Simulation summary

r2SCAN+rVV10 predicts that TiGeTe6 (C2/m) has a ⟨q$_{Bader}$⟩(Ti) of 1.45 e, a ⟨q$_{Bader}$⟩(Ge) of 0.25 e and a ⟨q$_{Bader}$⟩(Te) of -0.28 e.
DFT-r2SCAN gives Ti$_6$BN$_3$ (P2$_1$/m, #11) a mean Bader atomic volume of titanium of 10.7 Å3, a mean Bader atomic volume of boron of 14.8 Å3 and a mean Bader atomic volume of nitrogen of 11.6 Å3.
DFT-r2SCAN predicts that V$_4$Co$_5$ (I4/mmm, #139) has a V 3d partial density of states at the Fermi level per eV per V atom of 0.87 and a Co 3d partial density of states at the Fermi level per eV per Co atom of 0.53.
r2SCAN+U shifted to the HSE06 gap predicts that MgHgNiF$_6$ (P-31c, #163) has an index of refraction at 589 nm for light polarized perpendicular to the c-axis of 1.59 and a RI at 589 nm (along c) of 1.58.
DFT-r2SCAN predicts that ScZr$_5$C$_6$ (C2/m, #12) has an EFG V$_{zz}$ (Sc) of 0.09 ×10²¹ V/m², a Sc-site field-gradient asymmetry parameter of 0.02, an abs(C$_Q$) for Sc of 0.487 MHz and a highest-frequency Sc NQR line of 0.104 MHz.
DFT-r2SCAN gives RhPt3Sn (Cmcm) a net magnetic moment μ of 0.14 μB per atom.
r2SCAN+rVV10 gives Cs$_2$Ag$_2$NpSe$_4$ (C2/m, #12) a d$_{NN}$(Ag–Se) of 2.64 Å, a d$_{NN}$(Np–Se) of 2.83 Å and a d$_{NN}$(Cs–Se) of 3.59 Å.
DFT-r2SCAN gives Y$_2$Co$_{17}$H$_3$ (R-3m, #166) a g(E$_F$) of 0.77 per eV per atom.
r2SCAN+rVV10 predicts that Cs3La2PuS6 (C2/m) has an electron effective mass of 30.00 m_e.
DFT-r2SCAN gives LaZn$_3$ (Pmmn, #59) an ε″ (interband, 0.5 eV) of 61, an ε″ (interband, 0.75 eV) of 45, an ε″ (interband, 1 eV) of 39, an ε″ (interband, 1.25 eV) of 33, an ε″ (interband, 1.5 eV) of 21 and an ε″ (interband, 2 eV) of 19.
DFT-r2SCAN gives Ca3LaIr2 (C2/m) a width of the photon-energy range with hyperbolic dispersion of 0.00 eV and an average interband dielectric loss factor ε″ over the 800–2500 nm band of 32.
r2SCAN + SOC predicts that TlAsS$_2$O$_8$ (R-3, #148) has a r2SCAN band gap with spin-orbit coupling of 4.22 eV.
DFT-r2SCAN predicts that Y$_2$Ni$_3$PdGe$_4$ (P-4m2, #115) has a bulk modulus B$_0$ of 132 GPa.
DFT-r2SCAN gives SrPt$_2$Ge$_2$ (I4/mmm, #139) a reflectivity (450 nm) of 37 %, a reflectivity (550 nm) of 53 %, a reflectivity (633 nm) of 65 % and a reflectivity (650 nm) of 67 %.
r2SCAN+rVV10 shifted to the HSE06 gap predicts that C18H22Br4Hg2S2 (P-1) has a direct absorption onset at α = 1 μm⁻¹ of 3.93 eV, a calculated onset energy in excess of the band gap E$_g$ of 0.02 eV, a direct absorption onset at α = 10 μm⁻¹ of 4.21 eV, an absorption coefficient at 589 nm from direct transitions of 0.00 per μm and a theoretical maximum power conversion efficiency of a 0.5 μm thick solar cell from direct absorption of 0.1 %.
DFT-r2SCAN predicts that Y$_2$NiPt (P2$_1$/m, #11) has a DOS at the Fermi level (SOC included) of 0.65 per eV per atom and a cohesive energy including spin-orbit coupling of 5.30 eV/atom.